Crystal, Method, Remark, Result
homogeneous gas-phase protolytic reaction between W(CH3O)F5 and CH3OH producing W(CH3O)2F4 and HF, CCSD(T)//ωB97X-D3(BJ), "the same calculation in ωB97M-V missed its lab check on activation energies; its basis overbinds saddles with such heavy atoms, so the barrier is probably too low", enthalpic barrier at 298 K from infinitely separated reactants along the singlet reaction path 44.2 kJ/mol
gas-phase ligand-exchange reaction ReF6 + SiH(CH3)3 → ReHF5 + SiF(CH3)3, r2SCAN-D4//ωB97X-D3(BJ), "not checked against measurements; part of the path wasn't followed, so the barrier may be higher; strong spin-orbit coupling is left out", ΔH‡(298 K) relative to separated reactants on the doublet surface 32.3 kJ/mol
oxidative addition Mo(C6H6)(CO)2(g) + CH3OH(g) → MoH(C6H6)(CH3O)(CO)2(g), PBE0-D3(BJ)//ωB97X-D3(BJ), the same calculation in ωB97M-V missed its lab check on activation energies, enthalpic barrier at 298 K from infinitely separated reactants along the singlet reaction path 16.6 kJ/mol
gas-phase abstraction reaction of ScBr3 with CH3 to give ScBr2 and CH3Br, CCSD(T)//ωB97X-D3(BJ), "the same calculation in ωB97M-V missed its lab check on activation energies; the saddle lies below the separated products; its basis overbinds saddles with such heavy atoms, so the barrier is probably too low", ΔH‡(298 K) relative to separated reactants on the doublet surface 81.9 kJ/mol
homogeneous gas-phase protolytic reaction between MoO2Br2 and CH3SH producing MoO2(CH3S)Br and HBr, r2SCAN-D4//ωB97X-D3(BJ), the same calculation in ωB97M-V missed its lab check on activation energies, enthalpic barrier at 298 K from infinitely separated reactants along the singlet reaction path 44.6 kJ/mol
the gas-phase ligand exchange Ti(CH3)I3 + Al(CH3)3 → Ti(CH3)2I2 + Al(CH3)2I, PW6B95-D3(BJ)//ωB97X-D3(BJ), not checked against measurements; the saddle lies below the separated products; a lower saddle may exist, enthalpic barrier at 298 K from infinitely separated reactants along the singlet reaction path -17.5 kJ/mol
the gas-phase protolysis SiFI3 + HI → SiI4 + HF, ωB97M-V//ωB97X-D3(BJ), this method missed its lab check on activation energies, enthalpic barrier at 298 K from infinitely separated reactants along the singlet reaction path 185.8 kJ/mol
gas-phase reaction of ReF6 with (CH3)3CNH2 to form Re((CH3)3CNH)F5 by proton transfer and HF elimination, PW6B95-D3(BJ)//ωB97X-D3(BJ), the same calculation in ωB97M-V missed its lab check on activation energies; strong spin-orbit coupling is left out, ΔH‡(298 K) relative to separated reactants on the doublet surface 42.8 kJ/mol